Calculated properties

YbNi5 (space group P6/mmm)
functional: PBEsol
remark: doubtful
density of electronic states g(E) within roughly 0.4 eV on either side of the Fermi level: 2.794 states/eV per atom